tetragonal TaF4 (tantalum fluoride) [I4/mmm], ε_biax = -3% in the (001) plane, all other strains zero; HSE06+D3(BJ); calculated VBM–CBM gap: 0.00 eV